First-principles data

compound, space group, case, functional, remark, integrated p spin density inside the atomic PAW sphere [electrons]
β-Si3N4, P63/m, "rhodium substituting for silicon, charge -2, spin 3/2, about Cs symmetry, nucleus: N with 3 Si at 1.71 to 1.74 Å, 4.53 Å from the atom with the most spin", hybrid DFT (HSE06), -, 0.007
AlN, -, "defect pair of carbon substituting for nitrogen and gallium substituting for aluminum, charge 0, spin 1/2, about C1 symmetry, nucleus: N with 4 Al at 1.89 to 1.92 Å, 3.01 Å from the atom with the most spin", hybrid DFT (HSE06), -, 0.042
h-BN, P63/mmc, "B on N's site next to Mg on B's site, at the measured lattice, charge 0, spin 1/2, about C1 symmetry, nucleus: N with 3 B at 1.41 to 1.46 Å, 2.67 Å from the atom with the most spin", hybrid DFT (HSE06), -, 0.020
baddeleyite-type HfO2, -, "defect pair of fluorine substituting for oxygen and yttrium substituting for hafnium, charge +1, spin 1/2, on the O site with 3 Hf at a mean 2.08 Å, about C1 symmetry, nucleus: O with 3 Hf at 2.06 to 2.17 Å, 2.51 Å from the atom with the most spin", hybrid DFT (HSE06), -, 0.154
cubic Y2O3, -, "iron substituting for yttrium, charge -2, spin 3/2, on the Y site with 6 O at a mean 2.28 Å, about C1 symmetry, nucleus: O with 4 Y at 2.23 to 2.29 Å, 3.57 Å from the atom with the most spin", hybrid DFT (HSE06), -, -0.006
α-Al2O3, -, "defect pair of germanium substituting for aluminum and magnesium substituting for aluminum, charge +1, spin 1/2, about C1 symmetry, nucleus: O with 4 Al at 1.86 to 1.97 Å, 2.45 Å from the atom with the most spin", hybrid DFT (HSE06), "HSE06, which gave the structure, may spread the hole too far", 0.069
monoclinic ZrO2, -, "tungsten substituting for zirconium, charge -1, spin 3/2, about C1 symmetry, nucleus: O with 3 Zr at 2.13 to 2.28 Å and 1 W at 2.20 Å, 2.2 Å from the atom with the most spin", hybrid DFT (HSE06), -, 0.018
β-Ga2O3, -, "defect pair of lithium substituting for gallium and tin substituting for gallium, charge +1, spin 1, on the Ga site with 4 O at a mean 1.84 Å and the Ga site with 6 O at a mean 2.00 Å, about Cs symmetry, nucleus: O with 2 Ga at 1.89 to 2.01 Å and 1 Li at 1.93 Å, with the most spin, mean of 2 alike", hybrid DFT (HSE06), -, 0.675